First-principles data

optB88-vdW//rev-vdW-DF2 gives the dissociation step N₂(a) → 2 N(a) over Ir(211) with an adlayer of 9.1 NH per nm² (1.09 nm² cell) (remark: the same calculation in rev-vdW-DF2 missed its lab check on clean surfaces' barriers; the barrier may be too high, as the path starts above the reactants' lowest state) a reverse barrier referenced to the products adsorbed separately of 0.99 eV, an E_TS relative to the gas-phase reactant of 2.32 eV and a transition-state energy relative to that on the clean surface, both referenced to the gas phase of 1.64 eV.
HSE06 on r2SCAN geometries predicts that an O atom (neighbours Ga at 1.85 Å (which has 3 O), Zn at 1.96 Å (4 O), In at 2.14 Å (5 O); 3.1 Å from the defect) at an O vacancy holding one H (charge 0; as H on metal; the missing O was bonded to 1 Ga and 3 Zn; nearest metals Zn at 1.6 Å, Ga at 1.8 Å, Zn at 2.2 Å, Zn at 2.7 Å and Zn at 3.5 Å) in a-InGaZnO (In:Ga:Zn = 1:3:6) (remark: a learned potential made the glass; this form is never the stable one in HSE06) has a s-orbital spin population in the atom's PAW sphere of 0.009 electrons and a n_p↑ − n_p↓ within the atomic PAW sphere of 0.068 electrons.
hybrid DFT (HSE06) predicts that the (O_N–B_Al) defect complex in AlN (aluminum nitride) (charge 0, spin 1/2, about Cs symmetry, nucleus: B with 3 N at 1.59 to 1.60 Å and 1 Al at 2.46 Å, part of the defect and with the most spin) has a C_Q(¹¹B) of -0.06 MHz, an atomic spin population (Voronoi partitioning) of 0.488 electrons, a s-orbital spin population in the atom's PAW sphere of 0.032 electrons and a N_p↑ − N_p↓ in the atom's PAW sphere of 0.242 electrons.
r2SCAN+rVV10 gives Ce-doped polar orthorhombic Hf₀.₅Zr₀.₅O₂ (Pca2₁) with Ce on 12.5% of cation sites ((111) film at 0% biaxial strain, one quasi-random Hf14Zr14Ce4O64 cell, uniform polarization reversal through the tetragonal structure) (remark: not checked against measurements) a transition-state energy for polarization switching, relative to the initial polar state of 42.1 meV per formula unit, an energy of the switched state referenced to the as-built state, dopants staying on the same sites of 3.4 meV per formula unit, a spontaneous polarization P_s (half the switched charge along c) of 48.4 μC cm⁻² and an out-of-plane spontaneous polarization of 28.2 μC cm⁻².
HSE06-D3(BJ)//r2SCAN+rVV10 gives the reaction In(CH3)2* + H* → InCH3* + CH4(g) (elimination from an adsorbed fragment; the group's CH3 leaves with the other site's H) at two bonded surface atoms (In-H and N-In(CH3)2) on otherwise clean InN(10-10) surface (1.61 nm² cell) (remark: not checked against measurements; the surface rearranged as it relaxed) an energy required to desorb the gaseous product of 0.29 eV.
HSE06 on r2SCAN geometries gives a Ga atom (bonded to 4 O; 3.27 Å from the defect) at an O vacancy (charge +2; the missing O was bonded to 2 Ga and 1 Zn; nearest metals Zn at 2.4 Å, Ga at 2.5 Å, Ga at 2.8 Å, Ga at 2.9 Å and Zn at 3.3 Å) in amorphous GaZnO_x (Ga/Zn = 2/1) (remark: such values missed their lab check; a learned potential made the glass) a ⁷¹Ga quadrupole coupling constant (C_Q) of -14.3 MHz.
LAK on r2SCAN geometries predicts that an O atom (bonded to 1 In, 1 Ga and 1 Zn; 2.59 Å from the defect) at interstitial H (charge -1; as H on metal; nearest metals Ga at 1.6 Å, In at 2.0 Å, Zn at 3.0 Å, Ga at 3.1 Å and In at 3.5 Å) in a-InGaZnO (In:Ga:Zn = 2:3:1) (remark: such values missed their lab check; a learned potential made the glass; usually not the lowest form at this charge; includes a lasting rearrangement of the glass) has a nuclear quadrupole coupling constant C_Q of ¹⁷O of 4.19 MHz.
DFT (r2SCAN) predicts that O_i near the SiO₂/GaN interfaces (polar faces of GaN) (0.2 Å into the GaN from interface 1, the Ga face, (0001), of GaN against SiO2, bonded to 4 Ga at charge +2, bonded to 3 Ga at charge -2) (remark: one site in one model; not converged with the cell's size; its depth differs with its charge; the same calculation in HSE06 missed its lab check) has a thermodynamic charge transition level ε(0/-1) referenced to the GaN valence band maximum of 1.40 eV and a thermodynamic charge transition level ε(-1/-2) referenced to the GaN valence band maximum of 2.10 eV.
rev-vdW-DF2 predicts that the reaction Ni(dmap)2* → Ni(dmap)* + dmap* on Al/Ni-terminated NiAl(110) precovered with 4.9 C2H5 per nm² (1.64 nm² cell, dmap: 1-dimethylamino-2-propoxide) (remark: this method missed its lab check on clean surfaces' barriers; the layer rearranges into a higher form than its reference, and a lower one may exist; the saddle is mainly another motion than the bond's breaking; DFT didn't follow the whole path) has a reaction barrier measured from the adsorbed reactant of 1.08 eV.
HSE06-D3(BJ)//r2SCAN+rVV10 predicts that the etch step (*N)2Si(OH)2 + H2O(g) → (*N)Si(OH)3 + *NH (H2O breaking the Si-N back bond; once the site has reacted with 1 H2O) on a-Si₃N₄ surface model with 4.3 NH₂ sites and 4.3 NH sites per nm² (at the Si that starts bonded to O at 1.65, O at 1.66, N at 1.74 and N at 1.74 Å, whose 1.74 Å bond breaks, 1.16 nm² cell) (remark: not checked against measurements; one patch of a glass that a learned potential made; one site of one small amorphous model; the surface is metastable, as it has a lower form) has a reactant adsorption energy (negative if bound) of -0.70 eV and a ΔE_r for the best of the sites examined (separated reactants to product) of -1.38 eV.
DFT (r2SCAN) gives an O atom (bonded to 3 In and 1 Zn; 3.23 Å from the defect) at an O vacancy (charge +2; the missing O was bonded to 3 In; nearest metals In at 2.3 Å, In at 2.5 Å, In at 3.2 Å, In at 3.6 Å and In at 3.7 Å) in amorphous InZnO_x (In/Zn = 5/1) (remark: not checked against measurements; a learned potential made the glass; includes a lasting rearrangement of the glass; without the cell's charged background, about 0.2 eV higher per unit of positive charge; with the core hole its sign may differ) an initial-state O 1s binding energy relative to the average for oxygen in the defect-free film of 0.62 eV and an initial-state ΔBE(O 1s) vs. the same atom without the defect of -0.26 eV.
DD-r2SCAN predicts that the (Si_Zr–Sc_Zr) defect complex in baddeleyite (zirconium dioxide) (in its lowest form at each charge) (remark: not checked against measurements) has a V_rel (q = -1, E_F = VBM) of 3.4 Å^3, a charge-state -1 relaxation volume, Fermi level pinned to the conduction band edge of 3.1 Å^3, a dΔE_f/dε for (001) in-plane biaxial strain (positive in tension), q = -1, ε_F = 0 at the VBM of 137 meV/% and a strain derivative of the defect formation energy under uniaxial tension along [100], charge state -1, Fermi level at the VBM of -23 meV/%.
r2SCAN molecular dynamics predicts that one impact of a neutral 15 eV Ar atom on free sheet of graphene (incident along the normal, aimed at a point 0.1 Å from the highest C atom, on a line that passes 0.10 Å from C at the top and 1.36 Å from C at the top, slab at 0 K) (remark: one trajectory, not a mean) has an Ar projectile depth at deepest penetration (from the topmost host atom, positive downward) of -1.21 Å, a projectile–C d_min over the whole run of 1.79 Å and a highest single-atom carbon recoil energy in the target of 2.51 eV.
rev-vdW-DF2 predicts that bulkward diffusion of O at ε-TaN(10-11) (N termination) (the most weakly bound atom of an adsorbed layer of 9.5 O atoms/nm² (8 per cell), with the others left on the surface, from its most stable site on the surface to that up to 2.15 Å deep) (remark: not checked against measurements; the layer reconstructs the surface, and other reconstructions may be lower; metastable, as a structure with a displaced host atom lies lower; the highest saddle may be that of a move along the surface; the saddle leads to a state with a displaced host atom) has an effective barrier for the overall process, ZPE not included of 2.18 eV, a ZPE correction to the activation energy of -0.02 eV and a rate prefactor ν at 300 °C of 1e+13 s⁻¹.
DFT (r2SCAN) predicts that the point defect Co_La in hexagonal lanthana (net spin 3 μB at charge -1 and 2 μB at charge -2, in a metastable form at charge -2) (remark: it has rearranged away from the named sites; the carrier changes its orbital on the way; a real capture probably passes through an excited state; one vibration describes it poorly; the host also self-traps holes; such barriers missed their lab check, and real ones can be far lower) has a classical barrier for hole capture at charge state -2 (configuration-coordinate diagram) of 1.41 eV.
DFT (PBEsol) gives polar o-ZrO₂ with 6.25% of the cations replaced by Lu and 1.56% of the O sites left vacant as compensation (clamped to the polar phase's (111) plane at 0% biaxial strain, in its own lowest orientation, one quasi-random Zr30Lu2O63 cell) (remark: not checked against measurements) a smallest pseudocubic lattice constant of 5.060 Å, an intermediate pseudocubic lattice parameter of 5.101 Å and a pseudocubic long-axis length of 5.256 Å.